DFT results

[PET-OMat-S (machine-learned potential)] cubic CuRhIrSi (F-43m), neutral Si monovacancy, 32-atom supercell, referenced to the pure elements: energy of formation = 3.43 eV
[DFT (r2SCAN)] tetragonal HfGeS (P4/nmm), Al at the Ge position, substituted fraction x = 1/8: unit cell dimension a = 3.608 Å, c-axis length = 7.999 Å, average bond length at the dopant site (8 nearest neighbors) = 2.689 Å, change in average atomic volume = -0.066 %
[DFT (r2SCAN)] Fe3O4 (Fd-3m), Mo substituting for Fe (4-fold site), 1 in 12 (remark: doubtful): density of states N(E) averaged over approximately EF ± 0.4 eV = 0.499 states/eV per atom, spin polarisation of the electronic states near the Fermi level = -99.99 %, net magnetic moment of the simulation cell (spin only) = 48 Bohr magnetons, largest local magnetic moment (spin contribution) = 3.860 Bohr magnetons
[DFT (r2SCAN)] SrMg6La5 (C2/m), neutral Mg vacancy (next to 6 La, 6 Mg and 2 Sr), 24-atom cell: density of states N(E) averaged over approximately EF ± 0.4 eV = 1.055 states/eV per atom
[DFT (PBEsol)] hexagonal PbCdEu (P63mc), (11-20) surface plane, slab thickness = 7.5 Å: avg. NN distance rNN = 3.096 Å, geometric slab thickness excluding atomic radii = 5.490 Å, separation of the closest pair of atoms = 2.974 Å
[DFT (PBEsol)] tetragonal Al3CuPd2 (P4/mmm), (1 1 0) surface plane, slab thickness = 8.6 Å: electron work function = 4.72 eV
[DFT (PBEsol)] Cu3Ga3Se2Te4 (Cc), neutral Te vacancy (site 4 of 4), 24-atom cell, from the pure elements: energy of formation = 2.19 eV
[SOGGA] tetragonal Rh6MnNb (P4/mmm): density of states N(E) averaged over approximately EF ± 0.4 eV = 0.982 states/eV per atom, spin polarisation of the electronic states near the Fermi level = 22.00 %, largest local magnetic moment (spin contribution) = 3.282 Bohr magnetons